First-principles data

PBE gives Mg2AuAg [Fm-3m] (-3% equibiaxial strain in (111)) a N(E) within ~0.2 eV of EF of 0.271 states/eV per atom, an average vF of 12.57 10⁵ m/s and an average in-plane stress (σxx + σyy)/2 (tensile > 0) of -5.301 GPa.
GFN1-xTB (tight binding) gives 2H-NbS2 [P63/mmc] (at 6 GPa) a N(E) within ~0.2 eV of EF of 1.306 states/eV per atom.
optB88-vdW gives Mn3Ir [P63/mmc] (-2.25% strain along [1-100], no Poisson relaxation) a N(E) within ~0.2 eV of EF of 1.082 states/eV per atom.
PBE+D3(BJ) gives ordered Ge0.5Sn0.5O [P21/m] (pressure: 9 GPa) a N(E) within ~0.2 eV of EF of 0.064 states/eV per atom.
PBE predicts that ordered Hf0.5Ti0.5N [P-3m1] (remark: doubtful) has a N(E) within ~0.2 eV of EF of 0.347 states/eV per atom.
PBE gives Pt5InAs [P4/mmm] (+1% equibiaxial strain in (100)) a N(E) within ~0.2 eV of EF of 0.207 states/eV per atom, an E_strain of 2.103 meV/atom and an average in-plane stress (σxx + σyy)/2 (tensile > 0) of 1.801 GPa.
r²SCAN predicts that Ir6PtNi [P-6m2] has a N(E) within ~0.2 eV of EF of 1.663 states/eV per atom.
LAK gives IrOTe [P3m1] a N(E) within ~0.2 eV of EF of 0.970 states/eV per atom and an average vF of 2.466 10⁵ m/s.
PBEsol gives Fe6CoPdNi2 [P4mm] (-1.5% uniaxial strain along [100]) a N(E) within ~0.2 eV of EF of 0.912 states/eV per atom, a spin polarization around the Fermi energy of -44.84 %, a highest spin magnetic moment among all atomic sites of 2.747 Bohr magnetons, an E_strain of 1.073 meV/atom and a uniaxial stress (+ tensile, − compressive) of -2.048 GPa.
revPBE gives Ag3Hg [Pm-3m] a N(E) within ~0.2 eV of EF of 0.255 states/eV per atom and an average vF of 13.29 10⁵ m/s.
LDA gives Pd2InSb [Pmn21] a N(E) within ~0.2 eV of EF of 0.291 states/eV per atom.
PBEsol predicts that BaNi2PAs [I4mm] (+1% biaxial (001) strain at constant perpendicular cell length) (remark: doubtful: the k-mesh, or the interpolation on it, may be too coarse) has a N(E) within ~0.2 eV of EF of 0.745 states/eV per atom.
r²SCAN gives rock-salt lanthanum antimonide [Fm-3m] (+1.5% biaxial (001) strain at constant perpendicular cell length) (remark: doubtful) a N(E) within ~0.2 eV of EF of 0.061 states/eV per atom.
LDA predicts that rutile vanadium dioxide [P42/mnm] has a N(E) within ~0.2 eV of EF of 0.531 states/eV per atom, a spin polarization around the Fermi energy of 75.05 % and a highest spin magnetic moment among all atomic sites of 1.084 Bohr magnetons.
GFN1-xTB (tight binding) gives ordered TiTe0.25S0.75 [P-6m2] (+3% shear, axes [1-100] and [11-20]) a N(E) within ~0.2 eV of EF of 4.500 states/eV per atom.
MS2 gives InLiO [P4/mmm] (remark: doubtful) a N(E) within ~0.2 eV of EF of 0.146 states/eV per atom.
WC gives SrHf7 [Pmm2] (+2.25% biaxial strain in the (001) plane, other dimensions held) a N(E) within ~0.2 eV of EF of 0.899 states/eV per atom.
revTPSS predicts that InTe [Fm-3m] (at 1 GPa) has a N(E) within ~0.2 eV of EF of 0.458 states/eV per atom.
LDA gives SnNbS2Se2 [P3m1] (pressure: 8 GPa) a N(E) within ~0.2 eV of EF of 0.450 states/eV per atom.
rVV10 gives MnTaSe2Te2 [P-6m2] (remark: not the ground state) a N(E) within ~0.2 eV of EF of 0.704 states/eV per atom, a spin polarization around the Fermi energy of -16.54 % and a highest spin magnetic moment among all atomic sites of 2.806 Bohr magnetons.
r²SCAN gives Co2As (dicobalt arsenide) [P4/nmm] a N(E) within ~0.2 eV of EF of 0.639 states/eV per atom, a spin polarization around the Fermi energy of -45.85 % and a highest spin magnetic moment among all atomic sites of 1.540 Bohr magnetons.
SCAN gives ordered Sn0.25Si0.75 [P3m1] a N(E) within ~0.2 eV of EF of 0.056 states/eV per atom.
PBEsol predicts that K2ZrMoS6 [P4/mmm] (at 6 GPa) has a N(E) within ~0.2 eV of EF of 0.466 states/eV per atom.
PBE+rVV10L predicts that LuNbSe4 [P-6m2] (+1% biaxial strain in the (0001) plane) has a N(E) within ~0.2 eV of EF of 1.120 states/eV per atom.
PBE predicts that ordered Zr0.5Ti0.5Si [P21/m] (-0.8% equibiaxial strain in (001)) has a N(E) within ~0.2 eV of EF of 0.306 states/eV per atom, an E_strain of 1.879 meV/atom and an average in-plane stress (σxx + σyy)/2 (tensile > 0) of -2.162 GPa.
PBE gives Zn2Sn2C3 [R3m] (on the lattice of Cd2Sn2C3) a N(E) within ~0.2 eV of EF of 0.162 states/eV per atom.
rev-vdW-DF2 gives MoReS3Se [P3m1] (-3% strain applied along the [1-100] axis) a N(E) within ~0.2 eV of EF of 0.351 states/eV per atom.
PBE gives antiperovskite Fe3RhN (+0.5% equibiaxial strain in (001)) (remark: doubtful) a N(E) within ~0.2 eV of EF of 0.791 states/eV per atom and a spin polarization around the Fermi energy of -53.96 %.
LDA (VWN) gives CdI2-type platinum diselenide (-2% strain applied along the [1-100] axis) a N(E) within ~0.2 eV of EF of 0.253 states/eV per atom.
PBE gives TaNbRu6 [P4/mmm] (+0.8% biaxial strain in the (001) plane) a N(E) within ~0.2 eV of EF of 1.114 states/eV per atom.
PBE predicts that Ti2PdCoSi4 [Pm] (pressure: 3 GPa) has a N(E) within ~0.2 eV of EF of 0.504 states/eV per atom.
rSCAN predicts that rock-salt ZrN [Fm-3m] has a N(E) within ~0.2 eV of EF of 0.325 states/eV per atom and an average vF of 10.43 10⁵ m/s.